Calculated properties

With r2SCAN, we obtain for YOsGe (space group P4/nmm) a net spin moment of 0.00 Bohr magnetons per atom.
Calculations on Ti₂FeCu₂ (space group #139) with r2SCAN yield a net spin moment of 0.04 Bohr magnetons per atom.
With r²SCAN+rVV10, we obtain for Ba₂AuInO₆ (space group #225) a net spin moment of 0.00 Bohr magnetons per atom.
With r²SCAN+rVV10, we obtain for Na₂CuBP₂ (space group #72) a net spin moment of 0.00 Bohr magnetons per atom.
Calculations on LaYS3 (space group Pnma) with r²SCAN+rVV10 yield a net spin moment of 0.00 Bohr magnetons per atom.
Calculations on CaLu₂Se₄ (space group #12) with HSEsol yield a net spin moment of 0.00 Bohr magnetons per atom.
Calculations on Na4O(OH)2 (space group I4/mmm) with r²SCAN+rVV10 yield a net spin moment of 0.00 Bohr magnetons per atom.
With BEEF-vdW, we obtain for LaYGeI2 (space group R3m) a net spin moment of 0.00 Bohr magnetons per atom.